{"formula": "wurtzite zinc(II) oxide", "case": "Sn_Zn–V_Zn, charge +1, spin 1/2, about C1 symmetry, nucleus: Zn with 4 O at 1.93 to 2.00 Å, 2.0 Å from the atom with the most spin", "xc": "PBEsol on HSE06 geometries", "eQV_zz/h (⁶⁷Zn) [MHz]": 12.7, "net unpaired spin inside the atomic Voronoi polyhedron [electrons]": 0.014}